Calculated properties

According to PBEsol, Li8Au in I4/mmm, no. 139 has a calculated band gap of 0.00 eV.
At the r2SCAN level, Y4Ga2O9(011) surface in P21/c, no. 14 shows a surface energy of 1.28 J/m².
At the r2SCAN level, ordered Hf0.75Zr0.25O2(102) surface in I-42m, no. 121 shows a surface energy of 1.84 J/m².
According to r2SCAN, a dilute solid solution of boron in Ti5Al2C3 in R-3m, no. 166 has a heat of solution of B on C's site of -0.45 eV, a heat of solution of B on C's site at saturation of 1.10 eV and a change of volume by one atom of B on C's site of 3.0 Å³.
At the r2SCAN level, ErPd2Ge(101) surface in Pnma, no. 62 shows a work function of 3.33 eV.
According to r2SCAN, MgAg8Cd3In4 in Pm-3m, no. 221 has an energy of formation of -0.06 eV per atom.
According to r2SCAN+D4, GeSiTe3 in P-31m has a barrier to sliding of 1.29 meV/Å² and a barrier to sliding, at the harder gap if there are two of 1.29 meV/Å².
According to r2SCAN with independent particles and HSE06's gap, where absorption reaches 1 per μm, Sr14Sn3As12 in R3, no. 146 (gap: HSE06, wavelength: 589, thickness: 500) (remark: by direct transitions alone, 0.05 eV above the indirect gap) has a photon energy at which absorption reaches 1 per μm of 1.53 eV.
According to r2SCAN, Sc2MgHf in P4/mmm, no. 123 has a net moment of 0.00 μB per atom.
At the r2SCAN level, hexagonal MnNiGa(11-20) surface in P63/mmc, no. 194 (slab: large) shows an adsorption energy of O by r2SCAN of -0.649 eV.
At the r2SCAN level, ThAuAl2 in Cmcm, no. 63 shows a density of 9.64 g/cm³, an energy above competing phases of 141 meV/atom, a cohesive energy of 4.70 eV/atom and a states at Fermi level of 0.65 per eV per atom.
At the r2SCAN+U level, Ca8CdZnFe6Si16O48 in C2, no. 5 shows a calculated band gap with spin-orbit coupling of 2.90 eV.
At the r2SCAN+rVV10 level, NaCaMgAlSi4O12 in C2, no. 5 shows a bulk modulus of 133 GPa.
At the HSE06 level, Sr5Al6O14 in Cmc21, no. 36 shows an energy of formation of -3.10 eV per atom.
According to r2SCAN0, Ba9Ca17PdO27 in P3m1, no. 156 has a density of 4.80 g/cm³ and an energy above competing phases of 124 meV/atom.
According to PET-MAD, NiGe2 in Cmce, no. 64 (temperature: 1000) has a difference between the largest and the smallest expansion along the cell's axes, from 300 K to 1000 K, in dynamics under a universal potential of 3.3 10⁻⁶/K.
Experiment gives Hf0.5Ti0.5O2 (orthorhombic, Pbcn) an optical gap of 3.42 eV (nanostructure, nanocrystalline sputtered film, allowed indirect transition, optical transmission). At the DD-r2SCANH with spin-orbit coupling level, ordered Hf0.5Ti0.5O2 in P21212, no. 18 shows a calculated band gap of 4.75 eV.
At the HSE06+D3 level, Zn3BeSe4 in I-42m, no. 121 shows an energy of formation of -0.85 eV per atom.
According to PBEsol, Cu2MgSiTe4 in I-42m, no. 121 has a bulk modulus of 54 GPa.
According to r2SCAN, TiCr3Al2C2(10-11) surface in P3m1, no. 156 has a surface energy of 2.10 J/m².
According to r2SCAN+rVV10, Pr3GaO6 in Cmc21, no. 36 has a shear modulus of 54 GPa and a Young's modulus of 143 GPa.
According to r2SCAN+rVV10, V_{Te} (q = 0) in ZnBe3Te4 in I-42m, no. 121 (Te-rich limit) has a defect formation energy of 3.93 eV.
According to r2SCAN, ordered Cd0.5Zn0.5S in P-4m2, no. 115 has a density of 4.50 g/cm³, an energy above competing phases of 20 meV/atom and a cohesive energy of 2.99 eV/atom.
At the r2SCAN level, Ti2Mn3Si(0001) surface in P63/mmc, no. 194 shows a work function of 3.94 eV.